Computed values

crystal  case  functional  remark  result
amorphous SiO2 with 4.1 OH per nm²  reaction [CH3O3S]* + MoCl5 → Cl* + [CH3O3S]MoCl4 at a full inhibitor layer of methanesulfonic acid (bound by MeSO3H + OH* → CH3SO3* + H2O; 3.4 per nm²), less one molecule per cell,, 1.45 nm² cell, gas at 10 Pa  transition-state theory on optB88-vdW//r²SCAN+rVV10  not checked against measurements; a higher saddle may lie on the way; from a constrained structure, not a true saddle; one patch of a glass that a learned potential made; the slab has a lower form; with estimated vibrations  Arrhenius activation energy for reaction from the adsorbed state (400 °C) 1.34 eV; log10 of the rate constant from the adsorbed state in s⁻¹ at 400 °C 3.2; log kb (base 10, backward reaction, s⁻¹) at 400 °C 8.2; lg of the reactive collision probability at the surface at 400 °C -7.4
amorphous Si3N4 with surface densities of 4.3 NH2 and 4.3 NH per nm²  reaction N-H* + Hf(NMe2)4 → N-Hf(NMe2)3* + HNMe2 (Hf(NMe2)4 = tetrakis(dimethylamido)hafnium) at a full inhibitor layer of methanesulfonic acid (bound by MeSO3H + NH2* → CH3SO3* + NH3; 3.4 per nm²), surface cell area 1.16 nm², p = 10 Pa  transition-state theory on rev-vdW-DF2//r²SCAN+rVV10  not checked against measurements; its edge-sharing tetrahedra may be unusually reactive; one patch of a glass that a learned potential made; the slab has a lower form; with estimated vibrations  Arrhenius activation energy for reaction from the adsorbed state (250 °C) 2.40 eV; log10 of the rate constant from the adsorbed state in s⁻¹ at 250 °C -10.0; lg of the reactive collision probability at the surface at 250 °C -28.3
a-Al2O3 slab with 7.2 surface OH per nm²  reaction O-H* + MoO2Cl2 → O-MoO2Cl* + HCl at a full inhibitor layer of pivalic acid (bound by tBuCOOH + OH* → C5H9O2* + H2O; 3.6 per nm²), less one molecule per cell,, surface cell area 1.11 nm², p = 10 Pa  transition-state theory on ωB97M-V//r²SCAN+rVV10  not checked against measurements; from a constrained structure, not a true saddle; one patch of a glass that a learned potential made; the slab has a lower form; the true top may be higher; with estimated vibrations  Arrhenius activation energy for reaction from the adsorbed state (400 °C) 1.16 eV; log10 of the rate constant from the adsorbed state in s⁻¹ at 400 °C 4.5; lg of the reactive collision probability at the surface at 400 °C -5.5
amorphous HfO2 surface with 6.7 F atoms per nm²  reaction MoF6 → MoF5* + F* (with one of the surface's O pulled off it and onto the Mo in the product's settled form), surface cell area 1.19 nm², p = 10 Pa  transition-state theory on optB88-vdW//r²SCAN+rVV10  r2SCAN+rVV10 missed its lab check on sticking probabilities; includes a rearrangement of the surface; one patch of a glass that a learned potential made; the slab has a lower form  Arrhenius activation energy for reaction from the adsorbed state (250 °C) 0.04 eV; log10 of the rate constant from the adsorbed state in s⁻¹ at 250 °C 12.8; log10 of the site-normalised forward rate (s⁻¹) at 250 °C, reverse step neglected 4.2
pristine W(110)  reaction Mo(cht)(CO)3 → C10H7MoO3* + H* (by C-H scission; Mo(cht)(CO)3 = tricarbonyl(cycloheptatriene)molybdenum) at a full inhibitor layer of acetylacetone (enol) (bound by Hacac → C5H7O2* + ½ H2; 2.7 per nm²), less one molecule per cell,, surface cell area 1.48 nm², p = 10 Pa  transition-state theory on optB88-vdW//r²SCAN+rVV10  not checked against measurements; with estimated vibrations  Arrhenius activation energy for reaction from the adsorbed state (250 °C) 0.54 eV; log10 of the rate constant from the adsorbed state in s⁻¹ at 250 °C 7.9; log kb (base 10, backward reaction, s⁻¹) at 250 °C 8.5; lg of the reactive collision probability at the surface at 250 °C 0.0
pristine Ru(0001)  reaction [C2H3O2]* + HfCpCl3 → Cl* + [C2H3O2]Hf(C5H5)Cl2* (HfCpCl3 = trichloro(cyclopentadienyl)hafnium) at a full inhibitor layer of acetic acid (bound by AcOH → C2H3O2* + ½ H2; 7.6 per nm²), surface cell area 1.57 nm², p = 10 Pa  transition-state theory on r²SCAN+rVV10  not checked against measurements; a higher saddle may lie on the way; with estimated vibrations  Arrhenius activation energy for reaction from the adsorbed state (250 °C) 2.35 eV; log10 of the first-order pre-exponential factor for reaction of the adsorbed species in s⁻¹ at 250 °C 11.8; log10 of the rate constant from the adsorbed state in s⁻¹ at 250 °C -10.9; lg of the reactive collision probability at the surface at 250 °C -25.3
pristine Cu(111)  reaction Hf(NO3)4 → HfN4O12* (with its ring open) at a full inhibitor layer of butanethiol (bound by BuSH → C4H9S* + ½ H2; 6.1 per nm²), less one molecule per cell,, surface cell area 1.48 nm², p = 10 Pa  transition-state theory on rev-vdW-DF2//r²SCAN+rVV10  not checked against measurements; from a constrained structure, not a true saddle; the adsorbed precursor is ionized, so this holds only at about one per cell; the inhibitors move aside, over an unknown barrier; the top may be a constrained point on the way into the layer; with estimated vibrations  Arrhenius activation energy for reaction from the adsorbed state (250 °C) 2.41 eV; log10 of the rate constant from the adsorbed state in s⁻¹ at 250 °C -9.8